{"formula": "trigonal AgGaAl", "sg": "#156", "xc": "r2SCAN", "compression modulus [GPa]": 90}
{"formula": "hexagonal ordered HfTe0.5Se0.5", "sg": "#187", "xc": "r2SCAN+rVV10", "magnetic moment per atom [μ_B/atom]": 0.00}